{"compound": "Li2CoGeS4", "space_group": "Pc", "system": "neutral S interstitial, 32-atom cell, from the pure elements", "method": "SOGGA", "remark": "doubtful: it includes the strain energy of another functional's geometry", "ΔEf [eV]": 0.8}
{"compound": "WNb5C3", "space_group": "#156", "system": "neutral C self-interstitial, 36-atom host supercell, chemical potentials taken from the elemental phases", "method": "r2SCAN+SOC", "remark": "doubtful: it includes the strain energy of another functional's geometry", "ΔEf [eV]": -1.0}
{"compound": "IrPdZnSn", "space_group": "I-4m2", "system": "neutral Ir vacancy, 32-atom cell, from the pure elements", "method": "r2SCAN+D3(BJ)", "ΔEf [eV]": 0.9}
{"compound": "Ta4NbVN6", "space_group": "P-6", "system": "neutral V-on-Ta antisite (site 1 of 3), 36-atom cell, from the pure elements", "method": "HSE06", "remark": "doubtful: it includes the strain energy of another functional's geometry", "ΔEf [eV]": 0.5}
{"compound": "Ni2B", "space_group": "Pnma", "system": "neutral Ni vacancy (15-fold site), 24-atom cell, Ni-rich", "method": "r2SCAN+rVV10", "remark": "doubtful: it includes the strain energy of another functional's geometry", "ΔEf [eV]": 1.7}
{"compound": "Sn4Pb2Se5Te", "space_group": "#156", "system": "neutral Pb self-interstitial, 36-atom host supercell, chemical potentials taken from the elemental phases", "method": "PBEsol", "remark": "doubtful: a label or description may not fit the structure that was computed", "ΔEf [eV]": 2.2}
{"compound": "Sc4SbS3", "space_group": "P63/mmc", "system": "neutral Sc-on-Sb antisite, 48-atom cell, from the pure elements", "method": "HSE06", "remark": "doubtful: it includes the strain energy of another functional's geometry", "ΔEf [eV]": 3.1}
{"compound": "Cu2GeTe3", "space_group": "Fdd2", "system": "neutral Ge vacancy, 24-atom cell, from the pure elements", "method": "r2SCAN+SOC", "remark": "doubtful: it includes the strain energy of another functional's geometry", "ΔEf [eV]": 0.9}
{"compound": "SnGe2Si3N8", "space_group": "#160", "system": "neutral antisite Ge on the Si sublattice, 28-atom host supercell, chemical potentials taken from the elemental phases", "method": "mBEEF", "remark": "doubtful: it includes the strain energy of another functional's geometry", "ΔEf [eV]": 2.6}
{"compound": "AlIn3P2Sb2", "space_group": "#38", "system": "neutral antisite Al on the In sublattice (site 2 of 2), 32-atom host supercell, chemical potentials taken from the elemental phases", "method": "PET-OMat-S (machine-learned potential)", "ΔEf [eV]": -0.3}
{"compound": "RhPtCu2", "space_group": "P4/mmm", "system": "neutral Pt vacancy, 32-atom cell, from the pure elements", "method": "PBEsol", "ΔEf [eV]": 1.7}
{"compound": "Zn4LaMg8", "space_group": "#139", "system": "neutral H interstitial, 52-atom host supercell, chemical potentials taken from the elemental phases", "method": "r²SCAN", "ΔEf [eV]": -0.3}